When Eu₅Al₉ (R3̄m, #166) is calculated with DFT-r2SCAN (remark: the magnetic order is undecided), the largest atomic moment is 6.95 μB, the magnetisation is 0.00 T, the size of the spin polarisation at Fermi level is 0.00 % and the lead of parallel spins over the best other order is -2 meV per magnetic atom.
When Ag₄Cd₃Zn (P4/mmm, #123) is calculated with DFT-r2SCAN, the density is 9.67 g/cm³, the energy above competing phases is 8 meV/atom, the cohesive energy is 2.08 eV/atom and the states at Fermi level is 0.25 per eV per atom.
We ran r2SCAN+U on Ni₅GeO₄(BO₃)₂ (Pnma, #62) and found that its largest atomic moment is 1.70 μB, its magnetisation is 0.00 T and its lead of parallel spins over the best other order is -18 meV per magnetic atom.
We ran DFT-r2SCAN on 1144-type CsSrFe₄As₄ and found that its net magnetic moment is 0.00 μB per atom.
When Cs₂TeSe₂ (Cmc2₁, #36) is calculated with r2SCAN+rVV10, the density is 4.76 g/cm³, the energy above competing phases is -58 meV/atom and the cohesive energy is 2.93 eV/atom.
When Cu₂Au₅In (P4/mmm, #123) is calculated with DFT-r2SCAN, the volume is 16.4 Å³ per atom.
We ran DFT-r2SCAN on La₅Pb₃ (P6₃/mcm, #193) and found that its bulk modulus is 47 GPa.
We ran DFT-r2SCAN on CoAu₂O₅ (C2, #5) and found that its bulk modulus is 108 GPa.